Computed values

## hexagonal Laves phase Os$_2$Sc
BEEF-vdW results
spin magnetic moment of Os: 0.00 μB